- Sc<sub>4</sub>CuIn<sub>3</sub> in Im-3m: DFT (PBE) mean atomic volume 21.5 Å^3/atom